Simulation summary

Q: What does DFT-LDA give for a neutral Mo-on-Se antisite in 2H-MoSe2 (space group P63/mmc) (under +3.6% of biaxial strain in the (0001) plane, 24-atom cell) (remark: doubtful)?
A: The total magnetic moment per cell is 2 μB.

Q: What does r2SCAN+D3(BJ) give for MgSiO3 (space group C2/m)?
A: The effective mass of electrons is 0.40 m_e.

Task: estimate the SevenNet-0 (machine-learned potential) result for Fe$_3$Co$_4$Ni$_5$ (space group Pm).
Answer: G$_{VRH}$ 46.37 GPa, Young's modulus E in the Hill approximation 125.9 GPa and VRH Poisson's ratio 0.357

Task: estimate the PBE+D3(BJ) result for a neutral Ta antisite on the W site (next to 6 Se) in TaW$_3$S$_4$Se$_4$ (space group P3m1) (36-atom cell, from the pure elements).
Answer: formation energy -0.5 eV

Task: estimate the DFT (PBE) result for RuIrPtNiAl$_4$ (space group Pmmm).
Answer: cell volume per atom 13 A^3/atom

Q: What does DFT (PBEsol) give for IrRh2Co3 (space group P1)?
A: The magnetic moment per atom is 0.9 μB/atom.

Task: estimate the r2SCAN meta-GGA result for LaH$_2$F(11$\bar{2}$0) (space group P6/mmm) (4.1 Å film) (remark: doubtful: it includes the strain energy of another functional's geometry).
Answer: surface energy σ 0.5 J m-2

Task: estimate the WC result for the (111) surface of purple plague (AuAl2) (space group Fm-3m) (10.4 Å film) (remark: doubtful: it includes the strain energy of another functional's geometry).
Answer: surface energy σ 1.2 J m-2